rev-vdW-DF2 on r2SCAN+rVV10 geometries run on SiO2 with an amorphous structure, reaction Si-O + H2 → Si-H + H-O of one molecule with one Si-O bond, at one 1.62 Å bond picked as typical, with the attacked Si bonded to 4 O, and the leaving O to 2 Si at an angle of 139° to the bond (remark: not checked against measurements; a learned potential made the glass) finished: ΔE(free molecule + empty glass → pre-reaction complex) = 0.01 eV
r2SCAN on r2SCAN+rVV10 geometries run on GeO2 with an amorphous structure, reaction Ge-O + HF → Ge-F + H-O of one molecule with one Ge-O bond, at one 1.76 Å bond picked as typical, with the attacked Ge bonded to O at 1.74, O at 1.76, O at 1.76 and O at 1.77 Å, and the leaving O to 2 Ge at an angle of 126° to the bond (remark: not checked against measurements; a learned potential made the glass) finished: ΔE(free molecule + empty glass → pre-reaction complex) = -0.32 eV
rev-vdW-DF2 on r2SCAN+rVV10 geometries run on OSG (SiCOH) with two methyl groups per three Si atoms (modeled as Si27C18O45H54), reaction Si-O + HBr → Si-Br + H-O of one molecule with one Si-O bond, at one 1.65 Å bond picked for a low transition state, with the attacked Si bonded to 3 O and 1 C, and the leaving O to 2 Si at an angle of 127° to the bond (remark: not checked against measurements; the glass is a bond-switching model) finished: ΔE(free molecule + empty glass → pre-reaction complex) = -0.06 eV
rev-vdW-DF2 on r2SCAN+rVV10 geometries run on amorphous SiOₓ with x = 1.5 (modelled as Si44O66), reaction Si-O + HF → Si-F + H-O of one molecule with one Si-O bond, at one 1.65 Å bond picked for a low product, with the attacked Si bonded to 2 O and 2 Si, and the leaving O to 2 Si at an angle of 153° to the bond (remark: not checked against measurements; the glass is a bond-switching model) finished: ΔE(free molecule + empty glass → pre-reaction complex) = -0.35 eV